Computed values

Cr₂AlNbS₆ (space group R3) was studied in DFT (PBEsol), where its ΔEf equals -0.9 eV per atom.

Within DFT (PBEsol), Co3IrSi4 (space group R3) is found to have a ΔEf of -0.7 eV per atom.

Within rVV10, TiSi₃C₃Sn (space group P3m1) is found to have a ΔEf of 0.0 eV per atom.

ordered TiSi₀.₅Ge₀.₅ (space group Pmmm) was studied in DFT (PBE), where its ΔEf equals -0.5 eV per atom.